LaCu2/AlN (000-1) metal-semiconductor junction by r²SCAN with HSE06 band edges (remark: this method failed its lab check) → electron barrier 2.64 eV, hole barrier 2.97 eV
YH2/β-Ga2O3 (001) metal-semiconductor junction by r2SCAN meta-GGA → interface energy -4.31 J/m²
AlAsSb (Sb fraction 0.875)/AlGaSb (Al fraction 0.0625) interface, strained to Al0.125Ga0.875Sb (001) by HSE06 with spin–orbit coupling → electron barrier from the first layer into the second -0.393 eV, hole barrier from the first layer into the second -0.475 eV, computed first layer's gap 1.499 eV, computed second layer's gap 0.631 eV
GaN with an Al0.5In0.5O1.09N0.27 overlayer by dielectric-dependent PBE0 (remark: a learned potential made the glass) → computed insulator gap 3.071 eV
AgLaOS (001) (P4/nmm)/In2Si2O7 (110) (C2/m) heterostructure by r²SCAN+rVV10 with HSE06 band edges → valence offset (film less substrate) 3.11 eV, conduction offset (film less substrate) 0.72 eV
largely disordered IrLu/HfO2 stack, with 7 O/nm² at the interface by r2SCAN meta-GGA (remark: a learned potential made the glass; this method failed its lab check) → effective work function 4.029 eV
Al0.375Ga0.625As0.875Sb0.125/GaAsSb (Sb fraction 0.1875) interface, strained to InP (001) by HSE06 with spin–orbit coupling → electron barrier from the first layer into the second -0.334 eV, hole barrier from the first layer into the second -0.199 eV, computed first layer's gap 1.123 eV, computed second layer's gap 0.590 eV
Im-3m Li(110) on P31c Si3N4(10-10) by r²SCAN+rVV10 (remark: this method failed a lab check: work of separation) → work of separation 2.99 J/m²